Calculated properties

Zn incorporated on the Li sublattice (site 1 of 2) in BeLi<sub>2</sub>Se<sub>4</sub>Si (space group I-4) (25% Zn-doped) was studied in r2SCAN, where its unit cell dimension a equals 5.676 Å, its c-axis lattice parameter equals 10.54 Å, its average distance from the dopant site to its 4 nearest neighbors equals 2.487 Å and its relative change in mean atomic volume equals 0.847 %.
Sn incorporated on the Nb sublattice in F<sub>6</sub>Na<sub>2</sub>Nb (space group P4<sub>2</sub>/mnm) (1 out of 4) was studied in PBEsol, where its D(E) averaged from about 0.4 eV below to about 0.4 eV above E<sub>F</sub> equals 0.740 states/eV per atom.
Within HSE06, SrAu2ZnGa (space group I-4m2) is found to have a D(E) averaged from about 0.2 eV below to about 0.2 eV above E<sub>F</sub> of 0.404 states/eV per atom.
Within vdW-DF3-opt2, NiSi<sub>3</sub>Sr<sub>2</sub> (space group Pmm2) is found to have a D(E) averaged from about 0.4 eV below to about 0.4 eV above E<sub>F</sub> of 0.427 states/eV per atom.